DFT results

clean monoclinic HfO2(001) surface, N atom (in C10H30N5Ta; bonded to 2 C and Ta, and to Hf of the surface; N-C 1.47 Å, N-Ta 2.32 Å, N-surface Hf 2.16 Å) of reacted Ta(NMe2)5 (split into C8H24N4Ta (on Hf and O) and C2H6N (on Hf)), adsorbed at a surface density of 0.95 × 10¹⁴ per cm²
functional: PBEsol ΔSCF on r2SCAN+rVV10 geometries
remark: not checked against measurements; the surface is metastable, as it has a lower form; includes a rearrangement of the slab; other products may be lower
core-level N 1s binding-energy shift (relative to N bonded to 2 C and Ta in gaseous Ta(NMe2)5, a mean over 5 such atoms): 0.66 eV